Crystal	Symmetry	Case	Theory	Surface energy [J/m²]
rhombohedral Pd₃Se₂(011̄2) surface	R32	terminated by half a plane of Se, with Pd beneath	r²SCAN	0.8
hexagonal Zr₆PtSb₂(101̄0) surface	P6̄2m	Zr-terminated, with Sb beneath	r²SCAN	1.6
Ba5Fe4S11	Pmn21	(100) surface, ending in S over Ba and BaS	r²SCAN+rVV10	0.6
AgSn2Sb3	Cc	(010) surface, ending in AgSnSb2 over Sn2Sb2	r²SCAN+rVV10	0.6